Calculated properties

With WC, we obtain for CdInGaSiAs4 (I-4) an energy of mixing ΔE_mix (reference states: CdIn2SiAs4 and CdGa2SiAs4, both in space group I-42m) of -1.400 meV atom⁻¹.